First-principles data

- W2Mo4CoRu3 [Amm2, #38]: HSE06 enthalpy of formation 0.05 eV atom⁻¹
- SrTeO4 [R-3m]: MACE-MPA-0 (machine-learned potential) (remark: doubtful: the cell is unstable against strain in DFT) bulk modulus B 115 GPa
- SrCAs2 [R-3m, #166]: LDA V/N 31.8 A^3/atom
- NiAs-type PtSn: BLYP (remark: without LO-TO splitting) top zone-centre optical mode 156 cm⁻¹
- RhCu5 [Cmmm, #65]: OFR2 V/N 11.8 A^3/atom
- RbBrF2 [R-3m, #166], -2.25% biaxial strain in (0001), no Poisson relaxation: HISS wavenumber of the lowest-lying optical phonon at the Brillouin zone centre (negative if imaginary) 78.16 cm⁻¹
- Ca2Zn3CdSe2Te4 [C2]: PBEsol enthalpy of formation -0.77 eV atom⁻¹
- W4Nb3Mo [Cm], +1.5% biaxial strain in the (001) plane, other dimensions held: r2SCAN wavenumber of the lowest-lying optical phonon at the Brillouin zone centre (negative if imaginary) 139.6 cm⁻¹